At the DFT-PBE level, Hg₂Zn₃SeTe₄ [Imm2] (biaxially strained by -1.5% in the (001) plane) shows a volume of 31.0 Å³ per atom.
At the PBE+D3(BJ) level, AuScCl₄ [C2/m] shows a shortest distance from Cl to its first shell of neighbours of 2.502 Å and a longest distance from Cl to its first shell of neighbours of 2.609 Å.
At the mBJ level, MgInAlO₄ [R3m] ([0001] axis strained uniaxially by +1%) shows a calculated smallest direct gap of 4.774 eV.
According to DFT (LDA), PbRu₂ZrO₆ [P4/mmm] (remark: doubtful) has a formation energy of -1.64 eV per atom.